According to DFT-r2SCAN, PtS2Se2Ti (#12) has a calculated band gap of 0.22 eV. According to DFT-r2SCAN, C2GeSi (#115) (at 10 GPa) has a ΔV/V_0 of -4.286 %. According to GW (G0W0@r2SCAN), Mg5SSe4 (#139) has a calculated band gap of 3.35 eV. At the PET-OMAD-S (machine-learned potential) level, AlBP2 (#8) shows a speed of sound (longitudinal, polycrystalline) of 8.725 km/s, a S-wave velocity of the polycrystalline material of 5.097 km/s and an elastic Debye temperature θ_D of 672.7 K. At the r2SCAN+D3(BJ) level, CaFAt (P4/nmm) shows a calculated band gap of 3.77 eV. At the MACE-MPA-0 (machine-learned potential) level, Rb3Cr3SeS5 (Cm) shows a V/N of 22.5 Å3/atom. At the WC level, Al3NPAs (P3m1) shows a heat of formation of -0.50 eV/atom. According to PET-OMat-S (machine-learned potential), NbNi2TiZn2 (#164) (under uniaxial strain of -2% in the [1-100] direction) has a lowest ω_opt(Γ) (< 0 if imaginary) of 89.18 1/cm. At the DFT-PBEsol level, AlRh4TiZn2 (#123) shows a ρ(300 K) of 6.9 uOhm cm. According to DFT-r2SCAN, iron monogermanide (FeGe) (#221) has an a-axis lattice constant of 2.858 angstrom, a crystallographic density D_x of 9.139 g/cm³, a mean nearest-neighbour distance of 2.475 angstrom and a mean separation ⟨d⟩ between germanium and its 8 closest neighbors of 2.475 angstrom. According to r2SCAN+SOC, Br6Ca2InK (#146) has a heat of formation of -2.03 eV/atom. At the DFT-HSE06 level, As2MgO4 (#12) shows a calculated band gap of 4.19 eV.